Simulation summary

FeNi5Zn2C2 (#139); DFT (r2SCAN); computed band gap 0.00 eV
ZrSnGe2O8 (#44); TASK; computed band gap 3.28 eV